DFT results

When Mg$_{3}$Pd$_{4}$In$_{2}$ (P$\bar{3}$m1, #164) is calculated with DFT-LDA, the average DOS within approximately ±0.2 eV of the Fermi level is 0.357 states/eV per atom. When FeCoPt (P63/mmc) (at 4.5 GPa) is calculated with r2SCAN meta-GGA, the average DOS within approximately ±0.2 eV of the Fermi level is 0.282 states/eV per atom, the electron spin polarization in an energy window around E$_{F}$ is -8.06 % and the largest local spin magnetic moment μ$_{spin}$ is 3.067 Bohr magnetons. We ran BEEF-vdW on AgIn$_{3}$Sb$_{3}$ (I4mm, #107) (at a pressure of 3 GPa) and found that its average DOS within approximately ±0.2 eV of the Fermi level is 0.487 states/eV per atom. When Mo$_{3}$Al$_{4}$ (I4/mmm, #139) (in the unit cell of Fe$_{3}$Al$_{4}$) is calculated with r2SCAN meta-GGA, the average DOS within approximately ±0.2 eV of the Fermi level is 0.597 states/eV per atom, the G$_{VRH}$ is 106.4 GPa, the E$_{Hill}$ is 285.2 GPa, the C11 is 355.0 GPa, the C12 is 296.6 GPa and the C13 is 230.9 GPa. When PdCoSn$_{6}$ (R$\bar{3}$, #148) is calculated with r2SCAN meta-GGA, the average DOS within approximately ±0.2 eV of the Fermi level is 0.595 states/eV per atom. When Lu$_{6}$PdIn$_{2}$ (P$\bar{6}$2m, #189) is calculated with r2SCAN meta-GGA, the average DOS within approximately ±0.2 eV of the Fermi level is 1.074 states/eV per atom. We ran mBEEF on LuFeSi (P4/nmm) and found that its average DOS within approximately ±0.2 eV of the Fermi level is 0.670 states/eV per atom. When Ti$_{2}$Cu$_{3}$ (P4/nmm, #129) ((001)-plane biaxial strain: +3.6%) is calculated with r2SCAN meta-GGA, the average DOS within approximately ±0.2 eV of the Fermi level is 0.357 states/eV per atom, the electron spin polarization in an energy window around E$_{F}$ is -6.25 %, the largest local spin magnetic moment μ$_{spin}$ is 0.314 Bohr magnetons, the strain energy E$_{s}$ is 24.23 meV/atom and the avg. in-plane stress (+ = tension) is 7.750 GPa. We ran r2SCAN meta-GGA on Hf$_{2}$AuAs$_{4}$ (P$\bar{4}$m2, #115) and found that its average DOS within approximately ±0.2 eV of the Fermi level is 0.173 states/eV per atom. When Sc$_{4}$PtNi$_{2}$Al (R$\bar{3}$m, #166) (biaxially strained by -1.5% in the (0001) plane, cell otherwise fixed) is calculated with DFT (PBEsol), the average DOS within approximately ±0.2 eV of the Fermi level is 0.696 states/eV per atom, the strain energy E$_{s}$ is 6.535 meV/atom and the avg. in-plane stress (+ = tension) is -4.291 GPa. We ran OFR2 on Ti6CrSb2 (Amm2) and found that its average DOS within approximately ±0.2 eV of the Fermi level is 1.064 states/eV per atom. When TaSn$_{2}$SSe$_{5}$ (P3m1, #156) is calculated with rev-vdW-DF2, the average DOS within approximately ±0.2 eV of the Fermi level is 0.284 states/eV per atom. When Cr2PtPdNi2 (P4/mmm) is calculated with DFT (PBEsol) (remark: not the ground state; doubtful), the average DOS within approximately ±0.2 eV of the Fermi level is 1.040 states/eV per atom, the G$_{VRH}$ is 111.3 GPa, the E$_{Hill}$ is 291.7 GPa, the C11 is 462.9 GPa, the C12 is 112.8 GPa and the C13 is 205.7 GPa. When Ge$_{4}$SiC$_{3}$ (R3m, #160) is calculated with LAK, the average DOS within approximately ±0.2 eV of the Fermi level is 0.238 states/eV per atom. When Cs4PtO4 (C2/m) (+1.5% biaxial strain in the (001) plane) is calculated with r2SCAN meta-GGA, the average DOS within approximately ±0.2 eV of the Fermi level is 1.267 states/eV per atom, the strain energy E$_{s}$ is 2.201 meV/atom and the avg. in-plane stress (+ = tension) is 0.953 GPa. When Pt$_{3}$AgCu$_{4}$ (Pmm2, #25) (uniaxial strain ε = -1% along [010]) is calculated with r2SCAN meta-GGA, the average DOS within approximately ±0.2 eV of the Fermi level is 0.450 states/eV per atom, the strain energy E$_{s}$ is 0.249 meV/atom and the stress along the uniaxial loading direction (positive for tension) is -0.658 GPa. When LaPt$_{4}$Al$_{2}$ (I4/mmm, #139) is calculated with BEEF-vdW, the average DOS within approximately ±0.2 eV of the Fermi level is 0.403 states/eV per atom. We ran DFT (PBEsol) on YSc$_{2}$S$_{3}$ (P$\bar{3}$m1, #164) (uniaxial strain ε = -1% along [11$\bar{2}$0]) and found that its average DOS within approximately ±0.2 eV of the Fermi level is 0.470 states/eV per atom, its strain energy E$_{s}$ is 0.615 meV/atom and its stress along the uniaxial loading direction (positive for tension) is -1.027 GPa. When Ta$_{3}$Ru$_{3}$Pd$_{2}$ (Pmmm, #47) ((100)-plane biaxial strain: -0.75%) is calculated with TPSS, the average DOS within approximately ±0.2 eV of the Fermi level is 0.737 states/eV per atom. We ran PBEsol+SOC on Fe$_{4}$IrCuGe$_{2}$ (P$\bar{4}$m2, #115) and found that its average DOS within approximately ±0.2 eV of the Fermi level is 0.768 states/eV per atom, its largest local spin magnetic moment μ$_{spin}$ is 2.326 Bohr magnetons and its largest orbital moment magnitude on any atom is 0.118 Bohr magnetons. We ran vdW-DF3-opt1 on rock salt gallium(II) telluride (Fm$\bar{3}$m, #225) and found that its average DOS within approximately ±0.2 eV of the Fermi level is 0.406 states/eV per atom and its Fermi velocity averaged over the Fermi surface is 11.29 10⁵ m/s. When NbOs$_{3}$ (Pm$\bar{3}$m, #221) is calculated with MS2, the average DOS within approximately ±0.2 eV of the Fermi level is 1.052 states/eV per atom and the Fermi velocity averaged over the Fermi surface is 4.872 10⁵ m/s. When Sc5Pt4Li (P4/mmm) (-2.4% biaxial strain in the (001) plane) is calculated with DFT-LDA, the average DOS within approximately ±0.2 eV of the Fermi level is 0.854 states/eV per atom. We ran DFT (PBEsol) on PbO2 (Fm-3m) and found that its average DOS within approximately ±0.2 eV of the Fermi level is 0.284 states/eV per atom, its Fermi velocity averaged over the Fermi surface is 2.151 10⁵ m/s and its E − E$_{rutile}$ is 79.99 meV/atom. When TaCr8 (I4/mmm) (+1.12% shear strain between [100] and [001]) is calculated with v2-sregTM, the average DOS within approximately ±0.2 eV of the Fermi level is 0.593 states/eV per atom. We ran BEEF-vdW on HfZrIr$_{6}$B (F$\bar{4}$3m, #216) (biaxially strained by +3% in the (001) plane, cell otherwise fixed) and found that its average DOS within approximately ±0.2 eV of the Fermi level is 0.454 states/eV per atom. We ran HSE06 hybrid DFT on NbV5 (Cmmm) (-1.5% biaxial strain in the (001) plane) and found that its average DOS within approximately ±0.2 eV of the Fermi level is 1.189 states/eV per atom, its strain energy E$_{s}$ is 5.319 meV/atom and its avg. in-plane stress (+ = tension) is -4.213 GPa. When PdCuAuIn (Pmmm) is calculated with r2SCAN meta-GGA, the average DOS within approximately ±0.2 eV of the Fermi level is 0.371 states/eV per atom and the Fermi velocity averaged over the Fermi surface is 7.758 10⁵ m/s. We ran SCAN on CoNiAl$_{6}$ (P$\bar{6}$m2, #187) and found that its average DOS within approximately ±0.2 eV of the Fermi level is 0.318 states/eV per atom. We ran HSE06 hybrid DFT on Sb$_{2}$B$_{2}$P$_{3}$As (P3m1, #156) and found that its average DOS within approximately ±0.2 eV of the Fermi level is 0.199 states/eV per atom. When MnCdAl$_{2}$ (I4/mmm, #139) is calculated with r2SCAN meta-GGA (remark: not the ground state), the average DOS within approximately ±0.2 eV of the Fermi level is 0.538 states/eV per atom, the Fermi velocity averaged over the Fermi surface is 4.583 10⁵ m/s, the electron spin polarization in an energy window around E$_{F}$ is -53.00 % and the largest local spin magnetic moment μ$_{spin}$ is 2.933 Bohr magnetons. When ScPt$_{5}$Sb (P4/mmm, #123) (uniaxial strain ε = +1.2% along [100]) is calculated with DFT (PBEsol), the average DOS within approximately ±0.2 eV of the Fermi level is 0.159 states/eV per atom, the strain energy E$_{s}$ is 1.222 meV/atom and the stress along the uniaxial loading direction (positive for tension) is 1.999 GPa.